DFT results

Within PBEsol, trigonal Al5CuAgNi (P3m1) is found to have a calculated band gap of 0.00 eV.